Relaxed structures from a DFT study of Ni on In's site at the In core of the 90° Shockley partial in InP (F-43m)

They can include metastable forms and reference structures, such as a clean host or a free molecule. Learned potentials proposed many of the starting structures, and made any amorphous part.

The defect in the dipole's cell (In287NiP288, charge +2, net moment 1 μB), relaxed in r2SCAN:
576
Lattice="20.4103 -20.5032 0.021 22.9027 20.5032 -0.0398 0 0 16.707" pbc="T T T"
P 11.418 -10.681 0.019
P 21.134 -7.26 0.001
P 28.304 -7.259 0.001
In 8.968 -6.38 0.009
In 23.543 -6.398 -0.001
In 30.704 -6.425 0.023
P 30.782 -3.861 0.007
P 37.701 -3.925 -0.004
P 8.892 -3.808 0.008
P 16.447 -3.804 -0.002
P 23.683 -3.838 -0.006
In 18.902 -2.977 -0.002
P 3.609 -0.444 0.028
P 19.243 -0.435 -0.003
P 14.886 2.828 0.022
P 36.888 2.934 -0.011
P 22.034 2.981 -0.012
In 24.459 3.858 -0.015
P 17.394 6.378 0.001
P 24.584 6.414 -0.008
P 31.88 6.35 0.036
In 19.793 7.244 -0.009
In 34.306 7.237 -0.01
In 27.009 7.258 -0.003
P 12.658 9.807 -0.013
P 19.827 9.804 0.001
P 27.052 9.822 -0.009
In 15.053 10.641 0.032
In 22.224 10.677 -0.012
In 29.473 10.675 0.003
P 22.185 13.24 -0.018
P 29.454 13.246 -0.019
In 17.399 14.031 -0.006
In 24.589 14.094 -0.025
In 19.648 17.494 -0.036
In 8.408 0.468 0.088
Ni 14.771 0.593 0.145
In 31.861 3.771 0.109
P 15.011 13.186 0.087
In 33.187 -3.084 0.287
P 33.937 -0.613 0.899
In 12.403 0.692 1.498
P 36.012 -0.627 1.738
In 12.662 -6.333 2.038
P 12.718 -3.749 1.951
In 15.197 -2.877 2.03
P 30.037 -0.498 2.003
P 22.889 -0.428 2.05
P 15.488 -0.296 2.01
In 25.343 0.443 1.988
In 40.877 0.448 2.028
In 18.017 0.451 2.044
P 11.505 3.054 2.007
In 6.78 3.901 2.039
In 13.861 3.978 2.041
In 9.074 7.301 2.036
In 23.239 17.51 2.043
P 22.886 20.062 2.026
P 17.644 -17.507 2.083
In 20.052 -16.645 2.087
P 19.921 -14.092 2.088
P 27.1 -14.062 2.075
In 15.031 -13.271 2.095
In 22.324 -13.237 2.086
P 15.036 -10.689 2.09
P 22.288 -10.682 2.085
P 29.455 -10.668 2.081
In 31.866 -9.888 2.089
In 10.21 -9.792 2.111
In 17.459 -9.815 2.091
In 24.686 -9.819 2.087
P 31.848 -7.354 2.093
P 24.72 -7.266 2.084
P 10.225 -7.203 2.099
P 17.508 -7.243 2.091
In 19.939 -6.401 2.088
In 27.118 -6.418 2.084
P 27.22 -3.861 2.074
P 5.238 -3.827 2.1
P 20.079 -3.841 2.092
In 36.518 -3.14 2.1
In 7.662 -2.957 2.13
In 22.507 -2.972 2.077
In 29.618 -3.039 2.091
In 4.822 0.435 2.103
P 4.426 2.976 2.071
P 18.435 2.981 2.071
P 25.683 2.987 2.058
In 35.547 3.713 2.076
In 20.848 3.844 2.07
In 28.145 3.815 2.069
P 35.51 6.31 2.065
P 20.979 6.4 2.082
P 28.231 6.382 2.078
P 13.863 6.497 2.081
In 30.667 7.222 2.128
In 16.267 7.281 2.091
In 23.385 7.27 2.079
P 16.255 9.821 2.114
P 23.429 9.831 2.079
P 30.699 9.806 2.092
In 18.646 10.669 2.09
In 25.841 10.686 2.077
P 18.594 13.22 2.091
P 25.815 13.252 2.067
In 20.98 14.088 2.072
In 28.231 14.108 2.071
P 20.852 16.645 2.053
In 34.229 -6.532 2.222
P 7.304 -0.399 2.203
P 33.032 2.879 2.247
P 34.168 -3.995 2.41
In 32.344 0.413 2.645
P 12.208 -0.416 3.885
P 39.589 -0.434 4.047
In 28.808 0.423 4.035
In 37.1 0.426 3.986
In 11.596 -2.925 4.098
P 3.586 -0.451 4.148
P 26.415 -0.439 4.123
In 1.166 0.436 4.139
In 21.679 0.438 4.136
P 36.861 2.969 4.144
In 24.471 3.847 4.145
In 39.301 3.838 4.124
In 10.341 3.952 4.103
P 10.276 6.483 4.117
P 24.453 16.647 4.136
In 19.649 17.528 4.129
P 21.248 -17.518 4.175
In 23.639 -16.651 4.175
P 16.282 -14.105 4.176
P 23.515 -14.102 4.176
In 18.7 -13.242 4.175
In 25.904 -13.24 4.173
P 11.421 -10.693 4.191
P 18.676 -10.68 4.173
P 25.858 -10.694 4.175
In 28.252 -9.859 4.17
In 13.834 -9.782 4.172
In 21.091 -9.828 4.174
P 21.135 -7.269 4.171
P 28.248 -7.322 4.175
P 13.86 -7.193 4.153
In 30.662 -6.587 4.186
In 23.541 -6.403 4.17
In 9.023 -6.291 4.192
In 16.298 -6.338 4.163
P 30.638 -4.066 4.164
P 37.713 -3.899 4.2
P 16.389 -3.756 4.153
P 23.674 -3.847 4.163
P 9.051 -3.677 4.194
In 3.952 -3.002 4.177
In 18.868 -2.959 4.163
In 26.08 -2.987 4.159
P 19.203 -0.412 4.155
P 29.343 2.941 4.179
P 14.91 3 4.156
P 22.041 2.982 4.15
P 7.945 3.12 4.152
In 17.312 3.845 4.178
P 31.875 6.342 4.239
P 17.405 6.4 4.186
P 24.596 6.41 4.159
In 34.308 7.221 4.16
In 12.671 7.303 4.17
In 19.803 7.255 4.175
In 27.019 7.266 4.161
P 12.649 9.836 4.175
P 19.83 9.81 4.176
P 27.07 9.836 4.161
In 15.059 10.625 4.21
In 22.226 10.677 4.169
In 29.493 10.706 4.172
P 22.181 13.236 4.16
P 29.501 13.291 4.155
In 17.401 14.049 4.185
In 24.582 14.088 4.153
In 14.636 0.448 4.3
In 8.284 0.61 4.34
In 31.843 3.762 4.329
P 15.032 13.161 4.263
In 32.924 -3.12 4.488
P 32.241 -0.632 5.127
In 10.952 0.639 5.801
P 30.159 -0.632 5.946
P 36.133 -0.499 6.132
In 40.839 0.435 6.141
P 17.516 -7.236 6.241
P 20.08 -3.837 6.24
In 29.579 -3.127 6.239
In 22.508 -2.972 6.248
P 22.872 -0.426 6.226
In 25.3 0.457 6.228
P 4.408 2.988 6.245
P 25.661 2.998 6.244
P 11.447 3.087 6.208
In 20.884 3.844 6.249
In 28.108 3.844 6.238
In 9.076 7.292 6.215
In 25.844 10.674 6.25
P 25.805 13.237 6.24
In 20.979 14.097 6.245
In 28.219 14.086 6.238
P 20.845 16.657 6.221
In 23.233 17.521 6.221
P 22.88 20.074 6.181
P 17.617 -17.516 6.257
In 20.031 -16.655 6.262
P 19.909 -14.099 6.267
P 27.097 -14.061 6.27
In 15.075 -13.228 6.266
In 22.315 -13.245 6.266
P 15.054 -10.659 6.256
P 22.279 -10.688 6.266
P 29.457 -10.671 6.257
In 31.86 -9.864 6.288
In 10.214 -9.796 6.279
In 17.476 -9.802 6.256
In 24.677 -9.827 6.262
P 24.705 -7.274 6.263
P 31.848 -7.328 6.298
P 10.23 -7.205 6.277
In 19.944 -6.396 6.253
In 27.106 -6.443 6.265
In 12.665 -6.324 6.262
P 5.211 -3.856 6.259
P 27.183 -3.892 6.26
P 12.73 -3.73 6.264
In 7.627 -2.979 6.26
In 36.513 -3.047 6.273
In 15.236 -2.929 6.3
P 7.065 -0.459 6.306
In 4.668 0.439 6.26
In 18.093 0.439 6.303
P 18.476 2.979 6.263
In 35.643 3.837 6.275
In 6.772 3.902 6.263
In 13.857 3.906 6.261
P 13.838 6.447 6.255
P 20.995 6.402 6.259
P 28.22 6.404 6.258
P 35.56 6.397 6.25
In 30.654 7.248 6.303
In 16.242 7.268 6.276
In 23.4 7.265 6.25
P 16.246 9.811 6.3
P 23.433 9.826 6.254
P 30.696 9.823 6.267
In 18.642 10.658 6.265
P 18.6 13.208 6.264
In 34.241 -6.521 6.366
P 33.22 2.937 6.427
P 34.194 -3.979 6.483
P 15.63 -0.389 6.454
In 33.846 0.461 6.815
P 10.541 -0.477 8.065
P 26.598 -0.426 8.247
In 29.096 0.434 8.185
In 37.374 0.402 8.167
In 25.903 -13.201 8.35
In 28.28 -9.809 8.343
P 21.128 -7.255 8.349
P 13.89 -7.235 8.329
In 16.331 -6.402 8.349
In 23.539 -6.393 8.35
P 16.47 -3.845 8.345
P 23.676 -3.831 8.341
In 11.281 -2.958 8.268
In 18.918 -2.988 8.347
In 26.086 -2.957 8.339
P 19.32 -0.45 8.344
P 39.769 -0.449 8.278
In 1.142 0.431 8.338
In 21.732 0.441 8.328
P 36.889 2.934 8.344
P 7.945 2.992 8.328
P 22.056 2.987 8.344
P 29.375 2.973 8.306
In 10.285 3.948 8.298
In 24.476 3.861 8.339
In 39.304 3.851 8.322
P 24.591 6.416 8.346
P 10.259 6.477 8.306
In 34.305 7.234 8.343
In 12.663 7.283 8.341
In 19.838 7.29 8.35
P 12.653 9.815 8.344
P 27.05 9.818 8.345
In 22.24 10.695 8.342
P 29.44 13.231 8.335
P 22.188 13.254 8.335
In 17.4 14.034 8.348
In 24.592 14.1 8.329
P 24.465 16.66 8.31
In 19.65 17.497 8.319
P 21.239 -17.52 8.35
In 23.63 -16.651 8.355
P 16.287 -14.093 8.359
P 23.522 -14.096 8.354
In 18.703 -13.229 8.358
P 11.417 -10.684 8.373
P 18.671 -10.665 8.353
P 25.88 -10.654 8.351
In 13.84 -9.81 8.351
In 21.088 -9.816 8.353
P 28.304 -7.258 8.353
In 8.952 -6.404 8.368
In 30.706 -6.428 8.378
P 30.782 -3.862 8.362
P 37.702 -3.922 8.351
P 8.861 -3.841 8.366
In 3.971 -2.994 8.353
P 3.587 -0.444 8.386
In 8.184 0.434 8.402
P 15.014 3.117 8.359
In 17.392 3.917 8.357
P 31.878 6.349 8.388
P 17.444 6.455 8.361
In 27.013 7.256 8.351
P 19.844 9.839 8.356
In 15.05 10.644 8.388
In 29.47 10.664 8.358
P 15.012 13.189 8.442
In 31.858 3.769 8.461
In 33.187 -3.085 8.641
In 14.553 0.614 8.575
P 33.937 -0.613 9.253
In 12.049 0.638 9.781
P 36.012 -0.627 10.092
P 12.748 -3.726 10.297
In 25.359 0.445 10.344
P 17.646 -17.507 10.44
In 20.054 -16.644 10.446
P 19.921 -14.089 10.443
P 27.095 -14.063 10.429
In 15.032 -13.272 10.449
In 22.325 -13.235 10.443
P 15.037 -10.691 10.444
P 22.287 -10.679 10.439
P 29.451 -10.66 10.433
In 17.461 -9.819 10.449
In 24.686 -9.816 10.44
P 24.716 -7.262 10.436
In 19.939 -6.403 10.444
In 27.116 -6.416 10.436
In 12.672 -6.315 10.388
P 27.216 -3.858 10.425
P 20.084 -3.842 10.449
In 22.511 -2.967 10.432
In 29.614 -3.038 10.443
In 15.279 -2.942 10.419
P 30.029 -0.496 10.354
P 22.912 -0.425 10.412
In 40.883 0.449 10.39
P 4.405 2.976 10.424
P 18.497 2.983 10.443
P 25.69 2.99 10.418
P 11.437 3.066 10.358
In 35.546 3.712 10.43
In 28.15 3.817 10.425
In 6.758 3.899 10.386
In 20.893 3.855 10.44
In 13.799 3.977 10.409
P 35.509 6.309 10.42
P 20.999 6.411 10.439
P 28.234 6.385 10.434
P 13.848 6.499 10.442
In 9.065 7.312 10.386
In 16.257 7.282 10.449
In 23.401 7.277 10.437
P 23.434 9.837 10.434
P 30.703 9.807 10.447
In 18.644 10.672 10.446
In 25.845 10.688 10.432
P 18.594 13.223 10.446
P 25.812 13.252 10.421
In 20.98 14.091 10.428
In 28.227 14.104 10.425
P 20.852 16.648 10.409
In 23.239 17.513 10.4
P 22.895 20.066 10.398
In 31.866 -9.891 10.453
In 10.214 -9.79 10.466
P 31.849 -7.355 10.45
P 10.235 -7.2 10.451
P 17.509 -7.248 10.459
P 5.224 -3.833 10.453
In 36.519 -3.139 10.454
In 7.647 -2.966 10.485
P 15.858 -0.446 10.502
In 4.78 0.434 10.476
In 18.243 0.43 10.467
In 30.671 7.224 10.483
P 16.251 9.823 10.47
In 34.229 -6.532 10.578
P 7.243 -0.415 10.591
P 33.03 2.879 10.6
P 34.168 -3.995 10.764
In 32.339 0.413 10.995
P 12.215 -0.423 12.176
In 37.1 0.427 12.341
In 11.607 -2.92 12.448
P 39.589 -0.435 12.404
In 28.808 0.424 12.392
In 10.294 3.993 12.432
P 21.253 -17.518 12.535
In 23.646 -16.653 12.541
P 16.283 -14.105 12.531
P 23.517 -14.104 12.534
In 18.701 -13.242 12.531
In 25.906 -13.242 12.531
P 11.422 -10.692 12.546
P 18.676 -10.68 12.532
P 25.858 -10.695 12.529
In 28.251 -9.858 12.527
In 13.835 -9.779 12.524
In 21.091 -9.827 12.529
P 21.134 -7.268 12.529
P 28.247 -7.32 12.527
P 13.864 -7.191 12.504
In 30.66 -6.585 12.541
In 23.54 -6.401 12.525
In 9.027 -6.288 12.541
In 16.306 -6.349 12.546
P 30.637 -4.064 12.517
P 23.673 -3.844 12.521
P 9.058 -3.676 12.538
In 3.955 -3 12.535
In 18.886 -2.964 12.531
In 26.08 -2.984 12.514
P 26.416 -0.437 12.487
In 1.181 0.437 12.517
In 21.752 0.437 12.533
P 29.345 2.942 12.536
P 14.907 2.982 12.477
P 22.061 2.985 12.527
P 36.861 2.969 12.498
P 7.923 3.114 12.499
In 17.306 3.838 12.519
In 39.302 3.838 12.48
In 24.484 3.852 12.511
P 17.403 6.394 12.535
P 24.603 6.414 12.519
P 10.264 6.515 12.474
In 34.308 7.223 12.515
In 12.675 7.289 12.543
In 19.8 7.253 12.525
In 27.025 7.27 12.519
P 12.651 9.826 12.538
P 19.829 9.808 12.529
P 27.073 9.84 12.517
In 22.225 10.677 12.522
In 29.496 10.71 12.526
P 22.182 13.236 12.515
P 29.505 13.295 12.507
In 17.401 14.048 12.541
In 24.583 14.09 12.508
P 24.455 16.649 12.493
In 19.649 17.527 12.485
P 37.713 -3.9 12.556
P 16.412 -3.778 12.566
P 3.607 -0.447 12.553
P 19.315 -0.431 12.595
In 14.676 0.42 12.577
P 31.876 6.343 12.595
In 15.058 10.624 12.567
P 15.032 13.16 12.619
In 8.32 0.612 12.677
In 31.843 3.763 12.684
In 32.922 -3.119 12.842
P 32.241 -0.631 13.478
In 11.052 0.654 14.118
P 30.161 -0.631 14.301
P 36.13 -0.5 14.484
In 40.838 0.435 14.497
P 11.421 3.114 14.518
P 22.878 20.071 14.543
P 17.619 -17.516 14.613
In 20.035 -16.657 14.619
P 19.91 -14.1 14.623
P 27.103 -14.064 14.629
In 15.075 -13.226 14.62
In 22.316 -13.246 14.622
P 15.054 -10.657 14.609
P 22.28 -10.69 14.621
P 29.456 -10.666 14.616
In 31.861 -9.863 14.644
In 10.216 -9.788 14.633
In 17.476 -9.805 14.619
In 24.678 -9.828 14.616
P 24.705 -7.276 14.616
P 10.237 -7.196 14.627
P 17.52 -7.241 14.618
In 19.948 -6.398 14.617
In 27.106 -6.444 14.619
In 12.674 -6.314 14.61
P 27.183 -3.892 14.614
P 5.229 -3.843 14.612
P 20.085 -3.842 14.614
P 12.75 -3.724 14.607
In 29.578 -3.125 14.592
In 7.649 -2.969 14.609
In 22.511 -2.975 14.612
In 36.511 -3.047 14.626
P 22.897 -0.434 14.63
In 4.759 0.436 14.645
In 18.013 0.426 14.641
In 25.316 0.456 14.605
P 4.43 2.982 14.609
P 18.442 2.965 14.614
P 25.667 2.998 14.609
In 13.865 3.816 14.624
In 20.852 3.837 14.607
In 28.112 3.847 14.597
In 35.643 3.838 14.629
In 6.792 3.898 14.629
P 13.843 6.38 14.614
P 20.984 6.395 14.611
P 28.223 6.407 14.615
P 35.56 6.398 14.604
In 16.229 7.248 14.626
In 9.078 7.298 14.583
In 23.39 7.263 14.605
P 23.431 9.824 14.608
P 30.699 9.828 14.621
In 18.637 10.646 14.619
In 25.843 10.677 14.604
P 18.598 13.198 14.619
P 25.812 13.242 14.594
In 20.977 14.091 14.6
In 28.228 14.096 14.591
P 20.846 16.652 14.576
In 23.234 17.518 14.578
P 31.848 -7.327 14.652
In 34.24 -6.52 14.72
In 15.235 -2.823 14.668
P 7.197 -0.43 14.723
In 30.657 7.252 14.659
P 16.242 9.794 14.652
P 34.193 -3.978 14.836
P 33.22 2.937 14.781
P 15.511 -0.259 14.873
In 33.845 0.462 15.168
P 10.861 -0.393 16.451
In 29.105 0.433 16.544
In 37.37 0.402 16.518
In 11.321 -2.943 16.611
P 39.762 -0.453 16.628
P 26.611 -0.431 16.615
P 21.251 -17.52 16.705
In 23.644 -16.655 16.712
P 16.285 -14.093 16.712
P 23.525 -14.099 16.708
In 18.703 -13.233 16.712
In 25.905 -13.202 16.704
P 18.674 -10.671 16.71
P 25.881 -10.656 16.704
In 13.842 -9.806 16.704
In 21.089 -9.82 16.708
In 28.28 -9.81 16.702
P 13.887 -7.23 16.682
In 16.319 -6.369 16.704
In 3.98 -2.995 16.708
In 26.09 -2.96 16.696
In 1.158 0.431 16.687
In 21.676 0.438 16.692
P 7.99 3.002 16.695
P 29.379 2.972 16.663
In 17.247 3.819 16.689
In 10.332 3.944 16.655
In 39.302 3.852 16.674
P 10.276 6.474 16.665
In 12.68 7.274 16.682
P 24.472 16.657 16.664
